Calculated properties

When tetragonal SrMg2Sn2 [I4/mmm] is calculated with optB86b-vdW, the density of states within about 0.2 eV of the Fermi level is 0.425 states/eV per atom. When tetragonal TaVWRu [P4mm] (-4.5% axial strain along [110] at fixed cross-section) is calculated with HSE, the density of states within about 0.2 eV of the Fermi level is 0.283 states/eV per atom, the mean Fermi velocity is 4.645 10⁵ m/s, the energy relative to the unstrained cell is 44.40 meV/atom and the uniaxial stress, positive in tension is -21.56 GPa. When tetragonal TaZnGaSi [I-4m2] is calculated with HISS, the density of states within about 0.2 eV of the Fermi level is 0.292 states/eV per atom, the mean Fermi velocity is 5.175 10⁵ m/s, the shear modulus (Hill average) is 98.79 GPa, the Young's modulus (Hill average) is 244.8 GPa, the elastic constant C11 is 278.4 GPa and the elastic constant C12 is 152.8 GPa. We ran r²SCAN on orthorhombic MgScPt [Cmcm] (-4.5% (001) biaxial strain, out-of-plane dimension fixed) and found that its density of states within about 0.2 eV of the Fermi level is 0.562 states/eV per atom, its energy relative to the unstrained cell is 67.50 meV/atom and its mean in-plane stress, positive in tension is -14.27 GPa. We ran GGA-PBEsol on tetragonal Sb2Al3N5 [I-4m2] (P = 3 GPa) and found that its density of states within about 0.2 eV of the Fermi level is 0.208 states/eV per atom. When monoclinic Lu2ScZrP4 [P2/m] is calculated with HSE, the density of states within about 0.2 eV of the Fermi level is 0.183 states/eV per atom. We ran vdW-DF-cx+SOC on VRh [Pm-3m] and found that its density of states within about 0.2 eV of the Fermi level is 1.599 states/eV per atom, its largest spin moment on one atom is 1.209 μB and its largest orbital moment on one atom, in size is 0.006 μB. When tetragonal Mg3Cu2In [P4/mmm] is calculated with HSE, the density of states within about 0.2 eV of the Fermi level is 0.256 states/eV per atom. We ran MS-PBEl on cubic CdRh2In [Fm-3m] and found that its density of states within about 0.2 eV of the Fermi level is 0.353 states/eV per atom and its mean Fermi velocity is 6.315 10⁵ m/s. When trigonal Sc3Sb2Se [P-3m1] is calculated with HSE12s+SOC (remark: doubtful: the k-mesh, or the interpolation on it, may be too coarse), the density of states within about 0.2 eV of the Fermi level is 0.295 states/eV per atom. We ran DFT-LDA on cubic TiRuCoGa [F-43m] (P = 2 GPa) and found that its density of states within about 0.2 eV of the Fermi level is 0.131 states/eV per atom. We ran GGA-PBEsol on cubic Li2PtSn [F-43m] and found that its density of states within about 0.2 eV of the Fermi level is 0.330 states/eV per atom, its mean Fermi velocity is 9.603 10⁵ m/s, its Drude plasma energy (mean over directions) is 7.224 eV and its resistivity times mean free path, ρλ (mean over directions) is 9.241 10⁻¹⁶ Ω m². When InSnSb [P3m1] (on the lattice of AuSnSb) is calculated with HSEsol, the density of states within about 0.2 eV of the Fermi level is 0.341 states/eV per atom. When LaNiCuGa [R3m] (+3% uniaxial strain along [1-100], other dimensions held) is calculated with DFT-LDA, the density of states within about 0.2 eV of the Fermi level is 0.686 states/eV per atom and the mean Fermi velocity is 4.024 10⁵ m/s. When rhombohedral MgFeF6 [R-3] (+2.4% (0001) biaxial strain) is calculated with OFR2, the density of states within about 0.2 eV of the Fermi level is 0.577 states/eV per atom, the spin polarisation near the Fermi level is 100 % and the largest spin moment on one atom is 3.288 μB. When Ca2LaAlN [P4/mmm] (on the lattice of Ca2LaInN) is calculated with GGA-PBEsol, the density of states within about 0.2 eV of the Fermi level is 1.000 states/eV per atom, the Drude plasma energy (mean over directions) is 2.877 eV, the Drude plasma energy (in the basal plane) is 2.921 eV, the Drude plasma energy (along c) is 2.787 eV, the resistivity times mean free path, ρλ (mean over directions) is 17.88 10⁻¹⁶ Ω m² and the resistivity times mean free path, ρλ (in the basal plane) is 19.12 10⁻¹⁶ Ω m².